Formula & Space group & System & Functional & Remark & Result \\
\hline
hydroxylated hexagonal La2O3(0001), with 10.0 OH per nm² & - & band of the O-H stretch of weakly hydrogen-bonded OH bonded to three La (2 modes per cell) at the reacting site after the step O-H* + MoO2Cl2 → O-MoO2Cl* + HCl, 1.2 nm² cell & rev-vdW-DF2 & one of several forms of this termination; the product may have lower forms & mean length of the stretching bonds 0.975 Å \\
CH$_{4}$ on Al-terminated Ni$_{2}$Al$_{3}$(10-11) & - & - & detailed balance with unit sticking on rev-vdW-DF2 & this method missed its lab check on binding energies & log10 of the desorption rate constant in s⁻¹ (200 °C) 11.2; log10 of the desorption rate constant in s⁻¹ (300 °C) 11.2; log10 of the desorption rate constant in s⁻¹ (400 °C) 11.2 \\
the reaction Ni(EtCp)2* → Ni(cyclo[C(CHCH3)CHCHCHCH])(EtCp)* + H* on Al/Ni-terminated NiAl(110) precovered with 21.9 Ni per nm² & - & 1.64 nm² cell & rev-vdW-DF2 & this method missed its lab check on clean surfaces' barriers; the program warned about an electronic state; it binds differently on the clean surface & energy of the transition state less that on the clean surface, both relative to the gas -1.60 eV \\
rutile SnO2 & P42/mnm & V migration by the interstitial mechanism, path: the lowest for long-range travel along one line, charge +4 & HSE06 & the supercell may bias an open shell's anisotropy; not checked against measurements & slope of the migration barrier with tensile biaxial strain in the (001) plane -67 meV/%; slope of the migration barrier with tensile strain under uniaxial stress along [100] -14 meV/% \\
bare Ru(0001) surface & - & band of the rock of CH3 bonded to C (2 modes per cell) at the reacting site before the step Et* → CH2=CH2* + H* (earlier: Et is adsorbed alone), 1.0 nm² per periodic cell & rev-vdW-DF2 & not checked against measurements & infrared intensity (per cell, field normal to the surface) 0.7 km/mol \\
the gas-phase ion-pair formation e⁻ + NbCl5(SMe2) → NbCl4(SMe2)⁺ + Cl⁻ + e⁻ & - & - & r²SCAN-D4//ωB97X-D3(BJ) & not checked against measurements & thermochemical threshold energy at 0 K 6.54 eV \\
gaseous AlH2(iPr) & - & name: dihydrido(isopropyl)aluminium & binary-encounter-Bethe (BEB) theory on G0W0 levels//ωB97X-D3(BJ) & not checked against measurements & electron-impact ionization rate coefficient (Maxwellian electrons, kT = 2 eV) 3.3e-16 m³/s; electron-impact ionization rate coefficient (Maxwellian electrons, kT = 3 eV) 2.8e-15 m³/s; electron-impact ionization rate coefficient (Maxwellian electrons, kT = 5 eV) 1.9e-14 m³/s; electron-impact ionization rate coefficient (Maxwellian electrons, kT = 10 eV) 9.8e-14 m³/s \\
the reaction SiH2F2* → SiH2F* + F* on Ni/Si-terminated NiSi(010) (axes b < a < c) & - & - & r²SCAN+rVV10//rev-vdW-DF2 & the same calculation in rev-vdW-DF2 missed its lab check & activation barrier from the adsorbed reactant 0.77 eV; energy of the transition state relative to the gas-phase reactant -0.29 eV \\